Computed values

monoclinic C2H2BrN3Zn (space group P21/c, No. 14), p-type transport by HSE06+SOC (remark: The holes are so heavy that they may hop rather than move in bands, which the calculation assumes) → Seebeck coefficient at 600 K and a carrier concentration of 1e+18 cm⁻³ 804 μV/K, Seebeck coefficient at 600 K and a carrier concentration of 1e+19 cm⁻³ 605 μV/K, Seebeck coefficient at 600 K and a carrier concentration of 1e+20 cm⁻³ 407 μV/K, Seebeck coefficient at 600 K and a carrier concentration of 1e+21 cm⁻³ 206 μV/K
hexagonal BeS (space group P63mc, No. 186), electrons as charge carriers by r2SCAN+SOC → Seebeck coefficient at 600 K and a carrier concentration of 1e+18 cm⁻³ -581 μV/K, Seebeck coefficient at 600 K and a carrier concentration of 1e+19 cm⁻³ -383 μV/K, Seebeck coefficient at 600 K and a carrier concentration of 1e+20 cm⁻³ -191 μV/K, Seebeck coefficient at 600 K and a carrier concentration of 1e+21 cm⁻³ -50 μV/K
rhombohedral Ge8Te7Se (space group R3m, No. 160), electrons as charge carriers by HSE06+SOC → Seebeck coefficient at 600 K and a carrier concentration of 1e+18 cm⁻³ -394 μV/K, Seebeck coefficient at 600 K and a carrier concentration of 1e+19 cm⁻³ -274 μV/K, Seebeck coefficient at 600 K and a carrier concentration of 1e+20 cm⁻³ -156 μV/K, Seebeck coefficient at 600 K and a carrier concentration of 1e+21 cm⁻³ -100 μV/K
hexagonal Sr3Ta6Si4O26 (space group P-62m, No. 189), p-type transport by r2SCAN+SOC (remark: The holes are so heavy that they may hop rather than move in bands, which the calculation assumes) → Seebeck coefficient at 600 K and a carrier concentration of 1e+18 cm⁻³ 806 μV/K, Seebeck coefficient at 600 K and a carrier concentration of 1e+19 cm⁻³ 608 μV/K, Seebeck coefficient at 600 K and a carrier concentration of 1e+20 cm⁻³ 409 μV/K, Seebeck coefficient at 600 K and a carrier concentration of 1e+21 cm⁻³ 205 μV/K
Y3MgAlS7 (space group P63), electrons by HSE06+SOC → Seebeck coefficient at 600 K and a carrier concentration of 1e+18 cm⁻³ -716 μV/K, Seebeck coefficient at 600 K and a carrier concentration of 1e+19 cm⁻³ -518 μV/K, Seebeck coefficient at 600 K and a carrier concentration of 1e+20 cm⁻³ -320 μV/K, Seebeck coefficient at 600 K and a carrier concentration of 1e+21 cm⁻³ -120 μV/K
monoclinic Sr2ZnSbP (space group P21/m, No. 11), p-type transport by r2SCAN+SOC (remark: The undoped crystal's own electrons and holes change the coefficient by 10 μV/K or more up to 10¹⁸ per cm³ at 900 K, and the second set's often at heavier doping and lower temperature too. Those values hang on the gap, and on giving electrons and holes the same relaxation time. r2SCAN usually makes a gap too narrow. HSE06 gives these bands a gap of 0.97 eV) → Seebeck coefficient at 600 K and a carrier concentration of 1e+18 cm⁻³ 450 μV/K, Seebeck coefficient at 600 K and a carrier concentration of 1e+19 cm⁻³ 261 μV/K, Seebeck coefficient at 600 K and a carrier concentration of 1e+20 cm⁻³ 105 μV/K
BaW2TeO9 (space group P21), holes by r2SCAN+SOC (remark: The holes are so heavy that they may hop rather than move in bands, which the calculation assumes) → Seebeck coefficient at 600 K and a carrier concentration of 1e+18 cm⁻³ 760 μV/K, Seebeck coefficient at 600 K and a carrier concentration of 1e+19 cm⁻³ 561 μV/K, Seebeck coefficient at 600 K and a carrier concentration of 1e+20 cm⁻³ 363 μV/K, Seebeck coefficient at 600 K and a carrier concentration of 1e+21 cm⁻³ 164 μV/K
monoclinic AsTeSe (space group C2/m, No. 12), electrons as charge carriers by HSE06+SOC → Seebeck coefficient at 600 K and a carrier concentration of 1e+18 cm⁻³ -473 μV/K, Seebeck coefficient at 600 K and a carrier concentration of 1e+19 cm⁻³ -360 μV/K, Seebeck coefficient at 600 K and a carrier concentration of 1e+20 cm⁻³ -212 μV/K, Seebeck coefficient at 600 K and a carrier concentration of 1e+21 cm⁻³ -91 μV/K
orthorhombic YNbPd2Sn2 (space group Pmn21, No. 31), electrons as charge carriers by r2SCAN+SOC (remark: The undoped crystal's own electrons and holes change the coefficient by 10 μV/K or more up to 10¹⁹ per cm³ at 600 K and up to 10²⁰ at 900 K, and the second set's often at heavier doping and lower temperature too. Those values hang on the gap, and on giving electrons and holes the same relaxation time. HSE06 gives these bands a gap of 0.54 eV) → Seebeck coefficient at 600 K and a carrier concentration of 1e+18 cm⁻³ -191 μV/K, Seebeck coefficient at 600 K and a carrier concentration of 1e+19 cm⁻³ -403 μV/K, Seebeck coefficient at 600 K and a carrier concentration of 1e+20 cm⁻³ -254 μV/K, Seebeck coefficient at 600 K and a carrier concentration of 1e+21 cm⁻³ -101 μV/K
tetragonal Cu2InGaS4 (space group I-4, No. 82), p-type transport by HSE06+SOC → Seebeck coefficient at 600 K and a carrier concentration of 1e+18 cm⁻³ 702 μV/K, Seebeck coefficient at 600 K and a carrier concentration of 1e+19 cm⁻³ 504 μV/K, Seebeck coefficient at 600 K and a carrier concentration of 1e+20 cm⁻³ 308 μV/K, Seebeck coefficient at 600 K and a carrier concentration of 1e+21 cm⁻³ 131 μV/K
monoclinic ZrMo2O8 (space group C2/m, No. 12), p-type transport by HSE06+SOC → Seebeck coefficient at 600 K and a carrier concentration of 1e+18 cm⁻³ 764 μV/K, Seebeck coefficient at 600 K and a carrier concentration of 1e+19 cm⁻³ 566 μV/K, Seebeck coefficient at 600 K and a carrier concentration of 1e+20 cm⁻³ 369 μV/K, Seebeck coefficient at 600 K and a carrier concentration of 1e+21 cm⁻³ 182 μV/K
monoclinic KInP2S7 (space group C2, No. 5), p-type transport by HSE06+SOC → Seebeck coefficient at 600 K and a carrier concentration of 1e+18 cm⁻³ 705 μV/K, Seebeck coefficient at 600 K and a carrier concentration of 1e+19 cm⁻³ 506 μV/K, Seebeck coefficient at 600 K and a carrier concentration of 1e+20 cm⁻³ 308 μV/K, Seebeck coefficient at 600 K and a carrier concentration of 1e+21 cm⁻³ 116 μV/K
monoclinic NH4BAsO4F (space group Cc, No. 9), p-type transport by r2SCAN+SOC (remark: The holes are so heavy that they may hop rather than move in bands, which the calculation assumes) → Seebeck coefficient at 600 K and a carrier concentration of 1e+18 cm⁻³ 868 μV/K, Seebeck coefficient at 600 K and a carrier concentration of 1e+19 cm⁻³ 669 μV/K, Seebeck coefficient at 600 K and a carrier concentration of 1e+20 cm⁻³ 471 μV/K, Seebeck coefficient at 600 K and a carrier concentration of 1e+21 cm⁻³ 272 μV/K
monoclinic Y2GeO5 (space group P21/c, No. 14), electrons as charge carriers by HSE06+SOC → Seebeck coefficient at 600 K and a carrier concentration of 1e+18 cm⁻³ -490 μV/K, Seebeck coefficient at 600 K and a carrier concentration of 1e+19 cm⁻³ -294 μV/K, Seebeck coefficient at 600 K and a carrier concentration of 1e+20 cm⁻³ -122 μV/K
rhombohedral K2Mg(CO3)2 (space group R-3m, No. 166), p-type transport by HSE06+SOC → Seebeck coefficient at 600 K and a carrier concentration of 1e+18 cm⁻³ 699 μV/K, Seebeck coefficient at 600 K and a carrier concentration of 1e+19 cm⁻³ 501 μV/K, Seebeck coefficient at 600 K and a carrier concentration of 1e+20 cm⁻³ 304 μV/K, Seebeck coefficient at 600 K and a carrier concentration of 1e+21 cm⁻³ 118 μV/K
BiAsSe3 (space group P21/m), holes by HSE06+SOC → Seebeck coefficient at 600 K and a carrier concentration of 1e+18 cm⁻³ 610 μV/K, Seebeck coefficient at 600 K and a carrier concentration of 1e+19 cm⁻³ 441 μV/K, Seebeck coefficient at 600 K and a carrier concentration of 1e+20 cm⁻³ 249 μV/K, Seebeck coefficient at 600 K and a carrier concentration of 1e+21 cm⁻³ 92 μV/K
stannite Ag2CdSnS4, electrons as charge carriers by r2SCAN+SOC (remark: The undoped crystal's own electrons and holes change the coefficient by 10 μV/K or more up to 10¹⁸ per cm³ at 900 K, and the second set's often at heavier doping and lower temperature too. Those values hang on the gap, and on giving electrons and holes the same relaxation time. r2SCAN usually makes a gap too narrow. HSE06 gives these bands a gap of 1.31 eV) → Seebeck coefficient at 600 K and a carrier concentration of 1e+18 cm⁻³ -335 μV/K, Seebeck coefficient at 600 K and a carrier concentration of 1e+19 cm⁻³ -158 μV/K, Seebeck coefficient at 600 K and a carrier concentration of 1e+20 cm⁻³ -55 μV/K
CuGaTeSe (space group Cc), electrons by HSE06+SOC → Seebeck coefficient at 600 K and a carrier concentration of 1e+18 cm⁻³ -317 μV/K, Seebeck coefficient at 600 K and a carrier concentration of 1e+19 cm⁻³ -150 μV/K, Seebeck coefficient at 600 K and a carrier concentration of 1e+20 cm⁻³ -99 μV/K
monoclinic BiSnBS4 (space group P21, No. 4), electrons as charge carriers by r2SCAN+SOC → Seebeck coefficient at 600 K and a carrier concentration of 1e+18 cm⁻³ -742 μV/K, Seebeck coefficient at 600 K and a carrier concentration of 1e+19 cm⁻³ -543 μV/K, Seebeck coefficient at 600 K and a carrier concentration of 1e+20 cm⁻³ -346 μV/K, Seebeck coefficient at 600 K and a carrier concentration of 1e+21 cm⁻³ -155 μV/K
beta-GeS2 (space group P21/c), holes by r2SCAN+SOC → Seebeck coefficient at 600 K and a carrier concentration of 1e+18 cm⁻³ 723 μV/K, Seebeck coefficient at 600 K and a carrier concentration of 1e+19 cm⁻³ 524 μV/K, Seebeck coefficient at 600 K and a carrier concentration of 1e+20 cm⁻³ 326 μV/K, Seebeck coefficient at 600 K and a carrier concentration of 1e+21 cm⁻³ 130 μV/K
tetragonal BPSe4 (space group I-4, No. 82), p-type transport by r2SCAN+SOC → Seebeck coefficient at 600 K and a carrier concentration of 1e+18 cm⁻³ 529 μV/K, Seebeck coefficient at 600 K and a carrier concentration of 1e+19 cm⁻³ 335 μV/K, Seebeck coefficient at 600 K and a carrier concentration of 1e+20 cm⁻³ 177 μV/K, Seebeck coefficient at 600 K and a carrier concentration of 1e+21 cm⁻³ 112 μV/K
SrInAsO (space group P63mc), electrons by r2SCAN+SOC → Seebeck coefficient at 600 K and a carrier concentration of 1e+18 cm⁻³ -349 μV/K, Seebeck coefficient at 600 K and a carrier concentration of 1e+19 cm⁻³ -168 μV/K, Seebeck coefficient at 600 K and a carrier concentration of 1e+20 cm⁻³ -63 μV/K
norsethite BaMg(CO3)2 (space group R-3c, No. 167), electrons as charge carriers by r2SCAN+SOC → Seebeck coefficient at 600 K and a carrier concentration of 1e+18 cm⁻³ -617 μV/K, Seebeck coefficient at 600 K and a carrier concentration of 1e+19 cm⁻³ -420 μV/K, Seebeck coefficient at 600 K and a carrier concentration of 1e+20 cm⁻³ -233 μV/K, Seebeck coefficient at 600 K and a carrier concentration of 1e+21 cm⁻³ -85 μV/K
pyrite-type ZnS2, p-type transport by HSE06+SOC → Seebeck coefficient at 600 K and a carrier concentration of 1e+18 cm⁻³ 638 μV/K, Seebeck coefficient at 600 K and a carrier concentration of 1e+19 cm⁻³ 440 μV/K, Seebeck coefficient at 600 K and a carrier concentration of 1e+20 cm⁻³ 246 μV/K, Seebeck coefficient at 600 K and a carrier concentration of 1e+21 cm⁻³ 86 μV/K
SrGe(PO4)2 (space group C2/c), holes by r2SCAN+SOC → Seebeck coefficient at 600 K and a carrier concentration of 1e+18 cm⁻³ 740 μV/K, Seebeck coefficient at 600 K and a carrier concentration of 1e+19 cm⁻³ 542 μV/K, Seebeck coefficient at 600 K and a carrier concentration of 1e+20 cm⁻³ 346 μV/K, Seebeck coefficient at 600 K and a carrier concentration of 1e+21 cm⁻³ 164 μV/K
monoclinic Sr2P2Se6 (space group P21/c, No. 14), p-type transport by r2SCAN+SOC → Seebeck coefficient at 600 K and a carrier concentration of 1e+18 cm⁻³ 716 μV/K, Seebeck coefficient at 600 K and a carrier concentration of 1e+19 cm⁻³ 518 μV/K, Seebeck coefficient at 600 K and a carrier concentration of 1e+20 cm⁻³ 322 μV/K, Seebeck coefficient at 600 K and a carrier concentration of 1e+21 cm⁻³ 136 μV/K
monoclinic Re4Si7 (space group Cm, No. 8), p-type transport by r2SCAN+SOC (remark: The undoped crystal's own electrons and holes change the coefficient by 10 μV/K or more up to 10¹⁹ per cm³ at 300 K, up to 10²⁰ at 600 K and up to 10²⁰ at 900 K, and the second set's often at heavier doping and lower temperature too. Those values, of which some even have their sign reversed, hang on the overlap, and on giving electrons and holes the same relaxation time. HSE06 gives these bands a gap of 0.25 eV) → Seebeck coefficient at 600 K and a carrier concentration of 1e+18 cm⁻³ 4 μV/K, Seebeck coefficient at 600 K and a carrier concentration of 1e+19 cm⁻³ 14 μV/K, Seebeck coefficient at 600 K and a carrier concentration of 1e+20 cm⁻³ 79 μV/K, Seebeck coefficient at 600 K and a carrier concentration of 1e+21 cm⁻³ 41 μV/K
tetragonal In2TeS4 (space group I4/m, No. 87), electrons as charge carriers by r2SCAN+SOC → Seebeck coefficient at 600 K and a carrier concentration of 1e+18 cm⁻³ -558 μV/K, Seebeck coefficient at 600 K and a carrier concentration of 1e+19 cm⁻³ -361 μV/K, Seebeck coefficient at 600 K and a carrier concentration of 1e+20 cm⁻³ -176 μV/K, Seebeck coefficient at 600 K and a carrier concentration of 1e+21 cm⁻³ -57 μV/K
AgBi(SO4)2 (space group R-3), electrons by r2SCAN+SOC → Seebeck coefficient at 600 K and a carrier concentration of 1e+18 cm⁻³ -675 μV/K, Seebeck coefficient at 600 K and a carrier concentration of 1e+19 cm⁻³ -477 μV/K, Seebeck coefficient at 600 K and a carrier concentration of 1e+20 cm⁻³ -282 μV/K, Seebeck coefficient at 600 K and a carrier concentration of 1e+21 cm⁻³ -106 μV/K
CaMoO4 (space group C2/m), electrons by HSE06+SOC → Seebeck coefficient at 600 K and a carrier concentration of 1e+18 cm⁻³ -684 μV/K, Seebeck coefficient at 600 K and a carrier concentration of 1e+19 cm⁻³ -486 μV/K, Seebeck coefficient at 600 K and a carrier concentration of 1e+20 cm⁻³ -290 μV/K, Seebeck coefficient at 600 K and a carrier concentration of 1e+21 cm⁻³ -111 μV/K
B20 RhGe (space group P213, No. 198), electrons as charge carriers by HSE06+SOC → Seebeck coefficient at 600 K and a carrier concentration of 1e+18 cm⁻³ 31 μV/K, Seebeck coefficient at 600 K and a carrier concentration of 1e+19 cm⁻³ 31 μV/K, Seebeck coefficient at 600 K and a carrier concentration of 1e+20 cm⁻³ 26 μV/K, Seebeck coefficient at 600 K and a carrier concentration of 1e+21 cm⁻³ -32 μV/K
triclinic NaLa(SO4)2 (space group P-1, No. 2), p-type transport by HSE06+SOC (remark: The holes are so heavy that they may hop rather than move in bands, which the calculation assumes) → Seebeck coefficient at 600 K and a carrier concentration of 1e+18 cm⁻³ 769 μV/K, Seebeck coefficient at 600 K and a carrier concentration of 1e+19 cm⁻³ 571 μV/K, Seebeck coefficient at 600 K and a carrier concentration of 1e+20 cm⁻³ 372 μV/K, Seebeck coefficient at 600 K and a carrier concentration of 1e+21 cm⁻³ 172 μV/K